PdPtAu7 in P-31m; PET-OMat-S (machine-learned potential); G_Hill 19.24 GPa; Young's modulus E in the Hill approximation 55.34 GPa; C11 181.5 GPa; C12 134.6 GPa; C13 131.6 GPa; C33 189.0 GPa
Ni4 Pt3 Sn1 in #12; PET-OMat-S (machine-learned potential); G_Hill 61.88 GPa; Young's modulus E in the Hill approximation 167.6 GPa; ν_VRH 0.354; longitudinal wave velocity of the polycrystalline aggregate 4.394 km/s; polycrystalline shear wave velocity 2.090 km/s; ΘD (elastic) 292.1 K
Ge2 Sm1 Zn2 in #139; PET-OMat-S (machine-learned potential) (remark: doubtful: it relaxed to a cell whose proportions differ from the given one's by over 8%); G_Hill 15.48 GPa; Young's modulus E in the Hill approximation 43.48 GPa; C11 134.2 GPa; C12 41.18 GPa; C13 57.26 GPa; C33 105.3 GPa
In4 P1 in #164; PET-MAD-S 1.6 (machine-learned potential); G_Hill 9.86 GPa; Young's modulus E in the Hill approximation 27.49 GPa; C11 62.00 GPa; C12 36.25 GPa; C13 30.21 GPa; C33 73.82 GPa
Ge1 N8 Si4 Sn1 in #82; PET-OMat-S (machine-learned potential); G_Hill 112.8 GPa; Young's modulus E in the Hill approximation 287.9 GPa; C11 319.6 GPa; C12 159.0 GPa; C13 169.3 GPa; C33 293.7 GPa
V4C2SnGe in P-6m2; r2SCAN; G_Hill 91.21 GPa; Young's modulus E in the Hill approximation 232.7 GPa; C11 268.6 GPa; C12 101.0 GPa; C13 133.7 GPa; C33 285.5 GPa
Co1 Ga4 Ru1 Sc3 in #174; SevenNet-l3i5 (machine-learned potential); G_Hill 31.88 GPa; Young's modulus E in the Hill approximation 87.52 GPa; C11 164.8 GPa; C12 106.9 GPa; C13 89.11 GPa; C33 139.7 GPa
vacancy-ordered double perovskite Rb2SnCl6 in #225; PET-OMat-S (machine-learned potential); G_Hill 5.20 GPa; Young's modulus E in the Hill approximation 13.26 GPa; C11 15.12 GPa; C12 7.10 GPa; C44 6.20 GPa; ν_VRH 0.274
cubic perovskite TlNiF3 in #221; HSE06 (remark: not the ground state); G_Hill 36.89 GPa; Young's modulus E in the Hill approximation 96.07 GPa; C11 128.5 GPa; C12 57.13 GPa; C44 37.70 GPa; maximum local spin moment 1.831 μ_B
YAu3As2 in C2/m; PET-OMAD-S (machine-learned potential); G_Hill 20.89 GPa; Young's modulus E in the Hill approximation 58.24 GPa; ν_VRH 0.394; longitudinal wave velocity of the polycrystalline aggregate 3.205 km/s; polycrystalline shear wave velocity 1.341 km/s; ΘD (elastic) 167.0 K
Al3 Co1 Cu2 in #123; SevenNet-l3i5 (machine-learned potential) (remark: doubtful: it relaxed to a cell whose proportions differ from the given one's by over 8%); G_Hill 35.74 GPa; Young's modulus E in the Hill approximation 98.56 GPa; C11 200.4 GPa; C12 125.5 GPa; C13 127.4 GPa; C33 127.6 GPa
Ca2 O3 Zn1 in #164; MACE-MPA-0 (machine-learned potential); G_Hill 39.81 GPa; Young's modulus E in the Hill approximation 107.8 GPa; C11 190.2 GPa; C12 102.9 GPa; C13 71.06 GPa; C33 242.2 GPa
Br2 Cl4 K1 Ni1 Sb1 in #5; PET-OMat-S (machine-learned potential); G_Hill 5.90 GPa; Young's modulus E in the Hill approximation 15.71 GPa; ν_VRH 0.333; longitudinal wave velocity of the polycrystalline aggregate 2.763 km/s; polycrystalline shear wave velocity 1.383 km/s; ΘD (elastic) 146.7 K
H2 Mn2 O3 in #164; rev-vdW-DF2 (remark: not the ground state); G_Hill 23.93 GPa; Young's modulus E in the Hill approximation 62.66 GPa; C11 135.0 GPa; C12 67.80 GPa; C13 17.38 GPa; C33 68.56 GPa
MoPd8 in I4/mmm; PBEsol; G_Hill 78.98 GPa; Young's modulus E in the Hill approximation 211.4 GPa; C11 342.5 GPa; C12 126.3 GPa; C13 185.3 GPa; C33 284.0 GPa
Ge3 Mo1 W4 in #140, same cell size and shape as Nb4MoGe3; PET-MAD-S 1.6 (machine-learned potential); G_Hill 58.89 GPa; Young's modulus E in the Hill approximation 156.0 GPa; C11 292.2 GPa; C12 118.7 GPa; C13 84.04 GPa; C33 205.9 GPa
Cr1 F6 Sr2 in #64; SevenNet-0 (machine-learned potential); G_Hill 24.95 GPa; Young's modulus E in the Hill approximation 64.84 GPa; ν_VRH 0.299; longitudinal wave velocity of the polycrystalline aggregate 4.668 km/s; polycrystalline shear wave velocity 2.499 km/s; ΘD (elastic) 331.4 K
La2CoGa10 in I4/mmm; MACE-MPA-0 (machine-learned potential); G_Hill 18.43 GPa; Young's modulus E in the Hill approximation 50.78 GPa; C11 112.8 GPa; C12 39.92 GPa; C13 48.54 GPa; C33 123.3 GPa
Ag1 Al1 Br3 I1 in #1; PET-MAD-S 1.6 (machine-learned potential); G_Hill 4.22 GPa; Young's modulus E in the Hill approximation 10.82 GPa; ν_VRH 0.283; longitudinal wave velocity of the polycrystalline aggregate 1.886 km/s; polycrystalline shear wave velocity 1.037 km/s; ΘD (elastic) 104.8 K
Co2 Hf4 Ir1 Ni1 in #25; PET-OMat-S (machine-learned potential); G_Hill 38.17 GPa; Young's modulus E in the Hill approximation 106.1 GPa; ν_VRH 0.390; longitudinal wave velocity of the polycrystalline aggregate 3.954 km/s; polycrystalline shear wave velocity 1.678 km/s; ΘD (elastic) 221.5 K
Al1 Cr3 in #223; SevenNet-0 (machine-learned potential); G_Hill 60.86 GPa; Young's modulus E in the Hill approximation 164.5 GPa; C11 299.4 GPa; C12 127.8 GPa; C44 48.23 GPa; ν_VRH 0.352
Cd1 Pb4 S4 Se1 in #160; PET-OMAD-S (machine-learned potential); G_Hill 21.77 GPa; Young's modulus E in the Hill approximation 57.79 GPa; C11 79.82 GPa; C12 40.11 GPa; C13 46.46 GPa; C33 76.97 GPa
In4Ga3P6Sb in R3m; SevenNet-l3i5 (machine-learned potential); G_Hill 34.66 GPa; Young's modulus E in the Hill approximation 87.21 GPa; C11 109.7 GPa; C12 37.83 GPa; C13 33.45 GPa; C33 112.3 GPa
Hf1 Se4 Zn2 in #121; SevenNet-0 (machine-learned potential); G_Hill 12.78 GPa; Young's modulus E in the Hill approximation 33.31 GPa; C11 37.00 GPa; C12 22.53 GPa; C13 22.96 GPa; C33 43.63 GPa
As5 B2 Ga2 Sb1 in #44; MACE-MPA-0 (machine-learned potential); G_Hill 23.29 GPa; Young's modulus E in the Hill approximation 61.12 GPa; ν_VRH 0.312; longitudinal wave velocity of the polycrystalline aggregate 3.993 km/s; polycrystalline shear wave velocity 2.087 km/s; ΘD (elastic) 254.3 K
Ni1 Pt4 Ru1 Si4 in #38; PET-OMat-S (machine-learned potential); G_Hill 61.31 GPa; Young's modulus E in the Hill approximation 166.1 GPa; ν_VRH 0.354; longitudinal wave velocity of the polycrystalline aggregate 4.744 km/s; polycrystalline shear wave velocity 2.254 km/s; ΘD (elastic) 309.7 K
Al1 In3 N1 P3 in #156; PBEsol; G_Hill 34.13 GPa; Young's modulus E in the Hill approximation 89.62 GPa; C11 125.1 GPa; C12 58.28 GPa; C13 49.32 GPa; C33 156.1 GPa
Ag3 Sr1 in #166; PET-OMat-S (machine-learned potential); G_Hill 15.25 GPa; Young's modulus E in the Hill approximation 40.13 GPa; C11 82.54 GPa; C12 40.95 GPa; C13 15.81 GPa; C33 43.89 GPa
Ba1 Nb2 O6 in #60; MACE-MPA-0 (machine-learned potential); G_Hill 36.47 GPa; Young's modulus E in the Hill approximation 93.45 GPa; ν_VRH 0.281; longitudinal wave velocity of the polycrystalline aggregate 4.888 km/s; polycrystalline shear wave velocity 2.697 km/s; ΘD (elastic) 359.5 K
Ba3 Ir1 O5 in #71; MACE-MPA-0 (machine-learned potential); G_Hill 35.41 GPa; Young's modulus E in the Hill approximation 94.09 GPa; ν_VRH 0.328; longitudinal wave velocity of the polycrystalline aggregate 4.362 km/s; polycrystalline shear wave velocity 2.205 km/s; ΘD (elastic) 284.4 K
Hf2WS5Te in P3m1; rVV10; G_Hill 24.60 GPa; Young's modulus E in the Hill approximation 61.21 GPa; C11 116.3 GPa; C12 26.21 GPa; C13 15.20 GPa; C33 48.12 GPa
NbIr2Ni in Cmcm; MACE-MPA-0 (machine-learned potential); G_Hill 123.8 GPa; Young's modulus E in the Hill approximation 327.3 GPa; ν_VRH 0.322; longitudinal wave velocity of the polycrystalline aggregate 5.494 km/s; polycrystalline shear wave velocity 2.816 km/s; ΘD (elastic) 387.3 K